We ran r²SCAN on CaFe2ScN3 (P-4m2) and found that its maximum atomic magnetic moment μ_max is 2.68 μ_B, its magnetization is 0.00 T and its energy of the lowest non-ferromagnetic order relative to the ferromagnetic state is -451 meV per magnetic atom.

We ran r²SCAN on VO (Pmmn) and found that its maximum atomic magnetic moment μ_max is 2.05 μ_B, its magnetization is 0.00 T and its energy of the lowest non-ferromagnetic order relative to the ferromagnetic state is -455 meV per magnetic atom.